We ran r2SCAN on RhSn₂ in Cmce and found that its bulk resistivity times mean free path along the axis where the product is largest is 72.2 ×10⁻¹⁶ Ω m².
We ran r2SCAN on MgIr₃B₄ in Cmcm and found that its bulk resistivity times mean free path along the axis where the product is largest is 32.5 ×10⁻¹⁶ Ω m².
When Nb₂RhPt₆ in C2/m is calculated with r2SCAN, the bulk resistivity times mean free path along the axis where the product is largest is 21.2 ×10⁻¹⁶ Ω m².
When In₂Ga₃ in R3̄m is calculated with r2SCAN, the bulk resistivity times mean free path along the axis where the product is largest is 10.5 ×10⁻¹⁶ Ω m².
When Ca2Pd3Ga4 in Cmce is calculated with r2SCAN, the bulk resistivity times mean free path along the axis where the product is largest is 19.4 ×10⁻¹⁶ Ω m².
When La4SiPS2 in P2/m is calculated with r2SCAN+rVV10, the bulk resistivity times mean free path along the axis where the product is largest is 30.0 ×10⁻¹⁶ Ω m².
When SnNbTe₂ in P6̄m2 is calculated with r2SCAN+rVV10, the bulk resistivity times mean free path along the axis where the product is largest is 77.3 ×10⁻¹⁶ Ω m².
We ran r2SCAN on Mg2FeRuP2 in Ibam and found that its bulk resistivity times mean free path along the axis where the product is largest is 67.9 ×10⁻¹⁶ Ω m².